First-principles data

a shorted capacitor of tetragonal (P4mm) KNbO3 (001) between RuO2-ended SrRuO3(001) electrodes, 17 cation planes thick, ending in KO, cubic perovskite SrRuO3 strained to fit the film, abrupt single-domain model; r²SCAN+rVV10 (remark: not checked against measurements); lower principal strain of the electrode to fit the film (positive if tensile): 1.3 %; higher principal strain of the electrode to fit the film (positive if tensile): 1.3 %